Within LAK on r2SCAN geometries, an O atom (bonded to 2 In and 2 Zn; 2.97 Å from the defect) at interstitial H (charge +1; as a hydroxyl; nearest metals Zn at 2.2 Å, In at 2.5 Å, In at 2.6 Å, In at 2.7 Å and In at 2.9 Å) in amorphous InGaZnO_x (In/Ga/Zn molar ratio 10/1/1) (remark: such values missed their lab check; a learned potential made the glass) is found to have a C_Q (e²qQ/h) of ¹⁷O of 1.74 MHz. Within optB88-vdW//rev-vdW-DF2, the reaction CCH2CHC* → CCHCHC* + H* on Ir(111) (remark: the same calculation in rev-vdW-DF2 missed its lab check) is found to have an activation barrier relative to the adsorbed reactant of 0.90 eV.